Simulation summary

Q: What does PBE0-D3(BJ) give for gaseous MgCp(NHMe)?
A: The Mg-C distance (centre to ligand) is 2.310 Å, the Mg-N distance (centre to ligand) is 1.892 Å, the intrinsic atomic orbital charge on the central Mg is 1.69 e and the Bader charge on the central Mg is 1.69 e.

Q: What does ωB97X-D3(BJ) give for gaseous MgCp(NCO) (name: (cyclopentadienyl)(isocyanato)magnesium)?
A: The Mg-C distance (center to ligand) is 2.290 Å, the Mg-N distance is 1.885 Å and the Cp-Mg-N angle is 180 degrees.

Task: estimate the PBE0-D3(BJ) result for gaseous MgCp2(PH3).
Answer: Mg-C distance (centre to ligand) 2.322 Å, Mg-P distance (centre to ligand) 5.582 Å, intrinsic atomic orbital charge on the central Mg 1.79 e and Bader charge on the central Mg 1.71 e

Task: estimate the ωB97X-D3(BJ) result for gaseous Mg(CF3)2⁻ (doublet, anion of: bis(trifluoromethyl)magnesium).
Answer: Mg-C distance (center to ligand) 2.223 Å and C-Mg-C angle 112 degrees